Calculated properties

With r2SCAN-D4/SMD//B3LYP-D4 with 12 explicit outer waters, we obtain for the ligand-exchange equilibrium [Zr(OH)2(H2O)6]²⁺ + C2H5NO2 ⇌ [Zr(C2H4NO2)(OH)(H2O)4]²⁺ + 3 H2O in water (ligand, in any protonation state: acetohydroxamate) (remark: not checked against measurements, and ωB97M-V/SMD's mean absolute error on binding constants is 2.5 log units) a logarithm of the equilibrium constant (log_10 K) at 25 °C of 8.2.
Calculations on an O atom (bonded to 2 In and 2 Zn; to 1 In and 3 Zn without the defect; 1.95 Å from the defect) at an O vacancy holding one H (charge -1; as H on metal; the missing O was bonded to 3 In and 2 Zn; nearest metals In at 1.8 Å, Zn at 2.1 Å, In at 2.3 Å, In at 2.8 Å and Zn at 2.9 Å) in amorphous InZnO_x (In/Zn = 1/2) with DFT (r2SCAN) (remark: not checked against measurements; a learned potential made the glass; it may ionize in a larger cell; metals trap two of the electrons, and in HSE06 such forms are almost never as stable as charge +1; without the cell's charged background, about 0.2 eV higher per unit of positive charge; with the core hole its sign may differ) yield an initial-state chemical shift of the O 1s binding energy from its mean in the defect-free film of 0.46 eV and an O 1s binding energy shift in the initial-state approximation, relative to the same atom without the defect of 0.00 eV.
With PBE0-D3(BJ)/SMD//B3LYP-D4, we obtain for the aqueous cleavage of the Ge-O bond of Ge(OH)3-OGe(OH)3 (a cluster model of GeO2) by H3PO4 (2 further explicit waters, etchant at 1 mol/L, associative path) (remark: this method missed its lab check) a ΔG‡ at 25 °C (maximum rise in G from the reactants or any prior minimum) of 34.3 kJ mol⁻¹ and a log₁₀(k_TST/s⁻¹) per bond (25 °C, [etchant] = 1 M) of 6.8.
Calculations on the etch step (*O)2SiF2 + HF(g) + NH3(g) → (*O)SiF3 + *OH + NH3(g) (HF breaking the Si-O back bond, with NH3 as the proton's relay; once the site has reacted with 1 HF) on amorphous SiO2 with 1.4 free OH per nm² (at the Si that starts bonded to F at 1.58, F at 1.58, O at 1.59 and O at 1.61 Å, whose 1.59 Å bond breaks, 1.45 nm² cell) with r2SCAN+rVV10 (remark: one patch of a glass that a learned potential made; one site of one small amorphous model; other bonds change too; the product has a lower form; the surface is metastable, as it has a lower form) yield a product Si-F bond length (new bond) of 1.57 Å and a product O-H bond length (new bond) of 0.96 Å.
Calculations on a substrate-free layer, 0.42 nm thick, parallel to the (100) plane of AlCu3 (Pmmn) (a shorter than b, 2 atomic layers, 300 K, current along [010]) with PBEsol on rescaled r2SCAN geometries (remark: not checked against measurements) yield a ballistic conductance per unit width for a Fermi level shift of -0.2 eV of 5.47 G₀/nm, a ballistic conductance per unit width for a Fermi level shift of -0.1 eV of 6.03 G₀/nm, a ballistic conductance per unit width for a Fermi level shift of +0.1 eV of 6.70 G₀/nm and a ballistic conductance per unit width for a Fermi level shift of +0.2 eV of 6.78 G₀/nm.
Calculations on a surface In atom (bonded to 2 P, and to F and Cl of the adsorbate; 0.7 Å below the adsorbate-free surface's top heavy atom) beside reacted ClF3 (split into Cl (on In and P), 2 × F (on In) and F (on P)) on bare InP(110) (coverage 0.68 per nm²) with r2SCAN on r2SCAN+rVV10 geometries (remark: other products may be lower) yield an In Bader charge (ground state) of 1.13 e and a Bader charge on In in the core-hole state, including the charge of the hole of 1.32 e.
Calculations on the reaction ScCp2Cl(g) + 5/2 SiH2Cl2(g) → ScSi(s) + 3/2 SiCl4(g) + 2 CpH(g) + 3/2 H2(g) with RPBE//rev-vdW-DF2 (remark: this method missed its lab check, putting depositions too far uphill) yield an E_elec(products) − E_elec(reactants) of 1.67 eV, a reaction free energy ΔG(T = 200 °C, p_i = 1 bar for each gas) of 0.99 eV, a reaction free energy ΔG(T = 300 °C, p_i = 1 bar for each gas) of 0.85 eV and a reaction free energy ΔG(T = 400 °C, p_i = 1 bar for each gas) of 0.72 eV.
Calculations on Ni_Al at the Σ5 (310)[001] STGB of CsCl-type IrAl (0.85 nm² per solute atom) with DFT-PBEsol (remark: not checked against measurements) yield a Rice-Wang change in work of separation per solute atom, solute at its most stable site on either fracture surface (negative if embrittling) of 1.19 eV.
Calculations on the reaction Ru(cod)(CO)3* → Ru(CO)3* + cod* on Ru(0001) precovered with 1.3 cod per nm² (1.59 nm² cell, cod: 1,5-cyclooctadiene) with harmonic transition-state theory on r2SCAN+rVV10//rev-vdW-DF2 (remark: the same calculation in rev-vdW-DF2 missed its lab check on clean surfaces' barriers; an adsorbed state may be short-lived; only an estimate, as no saddle converged; may be too fast, as any rise to the separated fragments isn't counted) yield a log10(k_f/s⁻¹) at 200 °C of -14.8, a log10(k_f/s⁻¹) at 300 °C of -9.3 and a log10(k_f/s⁻¹) at 400 °C of -5.5.
Calculations on the oxidation of the Al–N bond in the AlN cluster model Al(OH)2(H2O)-NH2 by H2O2 in aqueous solution (3 extra explicit H2O, [etchant] = 1 M, multistep oxidation pathway) with DLPNO-CCSD(T)/CBS//B3LYP-D4 plus ωB97M-V/SMD solvation (remark: this method missed its lab check; the change with temperature is unreliable; the metal has fewer neighbors than in many solids, so may react far more easily than its film; the metal may hold too few waters; ωB97M-V's barriers on metals are below measured ones) yield a log₁₀(k_TST/s⁻¹) per bond (80 °C, [etchant] = 1 M) of -11.3.
Calculations on the N_C–Be_Si pair in 4H-silicon carbide (4H polytype, charge 0, spin 1/2, on the hexagonal site of C and the hexagonal site of Si, about Cs symmetry, nucleus: N with 3 Si at 1.85 Å and 1 Be at 1.89 Å, part of the defect, 3.25 Å from the atom with the most spin) with hybrid DFT (HSE06) yield an isotropic part of the nitrogen-14 hyperfine tensor of 0.23 MHz, a dipolar hyperfine coupling T of ¹⁴N (A∥ = A_iso + 2T) of 0.59 MHz, a ¹⁴N nuclear quadrupole coupling constant of -1.17 MHz, an asymmetry of the EFG tensor of 0.08, a site spin magnetisation (Voronoi-cell integration) of 0.009 electrons and a net p-electron spin within the atom's projector augmented-wave sphere of 0.006 electrons.
With optB88-vdW on rev-vdW-DF2 geometries, we obtain for an ordered monolayer of the carboxylic acid C7H5F9O2 (R-COOH → RCOO* + H*, R = 1H,1H,2H,2H-perfluorohexyl, H* on a surface anion) on bare monoclinic HfO2(001) (2.53 molecules per nm², 2 per cell) (remark: not checked against measurements; the surface may rebuild to a lower form; includes a rearrangement of the surface) a ΔE_rxn per molecule (vs uncoated surface + gas, negative if favourable) of -3.44 eV.
With r2SCAN+rVV10, we obtain for the reaction MeOH → OMe* + H* (dissociative adsorption) on clean GaAs(110) (1.35 nm² supercell) a ZPE contribution to the surface reaction barrier E_a, referenced to the adsorbed reactant of -0.18 eV, a ZPE(TS) − ZPE(separated reactants) of -0.13 eV, a zero-point vibrational contribution to ΔE_ads in the pre-reaction state of 0.06 eV and a ZPE correction to the reaction energy, separated reactants → product of -0.08 eV.
Calculations on the recoil ejection of MoF from the surface of initially bare Mo(110), then modified (added F: 4.8 per nm²) (kick along the outward normal to the group MoF as a whole with ligands that it shared with its neighbours, which has 10 Mo-Mo, 1 Mo-F and 2 F-Mo bonds to the surface and whose Mo lies 1.37 Å below the highest atom, 0.84 nm² cell at 0 K, one trajectory after a recoil of 9.81 eV) with r2SCAN molecular dynamics yield a maximum restoring force on MoF of 5.12 eV/Å, a vertical displacement of MoF at maximum force of 0.74 Å, an ejection angle from the surface normal as the MoF clears the surface of 46 degrees, a tangential translational energy of the MoF fragment as it breaks free of the surface of 0.26 eV, a KE_rot + KE_vib of MoF as it clears the surface of 0.21 eV and a lattice kinetic energy as the departing MoF clears the slab of 1.23 eV.
With DFT-PBEsol, we obtain for the band of the Al-O stretch of OH bonded to two Al (one mode per cell) at the reacting site before the step O-HfCl3* + H2O → O-HfCl2(OH)* + HCl (earlier: HfCl4 binds at O-H and loses Cl as HCl) on hydroxylated α-Al2O3(0001) (15.3 bridging OH/nm²) (1.4 nm² surface cell) (remark: such values missed their lab check in r2SCAN+rVV10; less sure, as it couples to atoms that were held) a wave number (harmonic) of 674 cm^-1.
Calculations on Pca2₁ HfO2 with La on 6.25% and Ta on 6.25% of the cation sites ((001) film, +2% biaxial strain, Hf28La2Ta2O64 SQS cell, homogeneous polarization switching via Pbcm with O crossing the cation planes) with r2SCAN+rVV10 yield a volume per cation at the transition state of 33.62 Å3 and a theoretical energy band gap (at the transition state) of 3.9 eV.
Calculations on a primary knock-on antimony atom in gallium antimonide (F-43m) (4-fold coordinated by Ga, 144 atoms in the cell, 0 K, knock-on direction ≈3° from [111] and 68° from an outward bond vector, Ga atom 4.5 Å ahead and 2.3 Å off that line) with r2SCAN molecular dynamics yield a peak kinetic energy of the most energetic secondary recoil for a primary recoil of 6.91 eV of 0.7 eV, a peak kinetic energy of the most energetic secondary recoil for a primary recoil of 8.29 eV of 1.4 eV, a peak kinetic energy of the most energetic secondary recoil for a primary recoil of 9.95 eV of 2.3 eV, a peak kinetic energy of the most energetic secondary recoil for a primary recoil of 10.9 eV of 2.3 eV, a peak kinetic energy of the most energetic secondary recoil for a primary recoil of 11.9 eV of 0.8 eV and a peak kinetic energy of the most energetic secondary recoil for a primary recoil of 13.1 eV of 0.7 eV.
With r2SCAN ΔSCF, we obtain for an O atom (neighbours Ga at 1.82 Å (which has 5 O), Ga at 1.92 Å (5 O), Ga at 1.98 Å (5 O); 2.2 Å from the defect) at an O vacancy (charge 0; the missing O was bonded to 3 Ga; nearest metals Ga at 1.4 Å, Ga at 1.5 Å, Ga at 2.8 Å, Ga at 3.2 Å and Ga at 3.3 Å) in amorphous-phase Ga2O3 (remark: not checked against measurements; a learned potential made the glass) a core-electron binding energy shift ΔCEBE of O 1s from the O mean in the defect-free film of 0.41 eV.
Calculations on interstitial O near the interface of SiO2 on Si0.75Ge0.25(001) strained to Si (1.8 Å into the Si0.75Ge0.25 from interface 1, bonded to 2 Si at charge 0, bonded to 2 Si at charge -2) with HISS (remark: one site in one model; its rebonding leaves an atom further out short of a bond; the defect moves or rebonds away from this site; its depth differs with its charge; the same calculation in HSE06 missed its lab check) yield a defect effective U parameter centered on charge state -1 of -2.81 eV.
Calculations on the reaction N-Ti(NH2)(NMe2)2* + NH3 → N-Ti(NH2)2(NMe2)* + HNMe2 (co-reactant's ligand exchange; following N-H* + Ti(NMe2)4 → N-Ti(NMe2)3* + HNMe2 and then N-Ti(NMe2)3* + NH3 → N-Ti(NH2)(NMe2)2* + HNMe2; the grafted Ti is bonded to one NH of the surface) on β-Si3N4(0001) with 6.0 NH2 and 6.0 NH per nm² (1.50 nm² cell) with RPBE//r2SCAN+rVV10 (remark: not checked against measurements) yield a ΔE_ads of the pre-reaction complex (negative when bound) of 0.04 eV, a reaction energy after byproduct desorption, relative to the separated reactants of -0.07 eV, an energy of the separated products relative to the separated reactants for the best site identified of -0.16 eV, a reaction energy from isolated reactants to adsorbed products (before desorption) of 1.07 eV and a desorption energy of the gas-phase product of -1.14 eV.
With r2SCAN molecular dynamics, we obtain for the recoil ejection of Al(NH2) from the surface of NH2/H-terminated AlN(10-10) surface, with one NH2 atop every topmost Al and one H atop every topmost N (Al(NH2) with 3 Al-N bonds to the surface given 17.25 eV of translational energy straight out along the normal, its Al starting 2.49 Å under the highest atom, single run in a 0.93 nm² cell at 0 K) an Al(NH2) restoring force (t = 6.17 fs) of 5.42 eV/Å, an Al(NH2) restoring force (t = 12.6 fs) of 6.46 eV/Å, an Al(NH2) restoring force (t = 19.36 fs) of 5.80 eV/Å, an Al(NH2) restoring force (t = 28.2 fs) of 4.38 eV/Å, an Al(NH2) restoring force (t = 37.2 fs) of 3.11 eV/Å and an Al(NH2) restoring force (t = 49.2 fs) of 2.67 eV/Å.
Calculations on the V_O–F_O pair in hexagonal lanthanum oxide (charge -2, spin 3/2, on the O site with 6 La at a mean 2.73 Å and the O site with 4 La at a mean 2.39 Å, about Cs symmetry, nucleus: O with 4 La at 2.30 to 2.48 Å, 4.63 Å from the atom with the most spin) with hybrid DFT (HSE06) (remark: the ground state is unsure) yield a ¹⁷O principal hyperfine coupling constant (smallest in magnitude) of 0.94 MHz, a ¹⁷O HFC principal value A_ii (second largest in magnitude) of -1.68 MHz, a principal component of A(¹⁷O) with the largest absolute value of -2.93 MHz and a core contribution to the ¹⁷O Fermi contact term of 1.46 MHz.
With harmonic transition-state theory on r2SCAN+rVV10//rev-vdW-DF2, we obtain for CH3NCH2(a) → CH3NCH(a) + H(a) on the Pt(111) facet (remark: the same calculation in rev-vdW-DF2 missed its lab check on barriers) a log10(k_f/s⁻¹) at 200 °C of 7.7, a log10(k_f/s⁻¹) at 300 °C of 8.7, a log10(k_f/s⁻¹) at 400 °C of 9.5, a 300 °C reverse rate constant per site at unit coverages, log10(k/s⁻¹) of 3.7 and a base-10 logarithm of the reactive sticking coefficient at 300 °C of 0.0.
Calculations on the removal of one surface atom as Co(g) on initially bare CoSi2(111), ending in a Si-Co-Si trilayer, after adsorbing 16.4 N per nm² (1.10 nm² cell) with RPBE//r2SCAN+rVV10 (remark: not checked against measurements; a rebuilt layer, which a real surface needn't reach; an upper bound; r2SCAN+rVV10's magnetism here may be an artefact) yield a ΔE_removal at the most favorable site found, with any ligands drawn from the surface of 4.37 eV.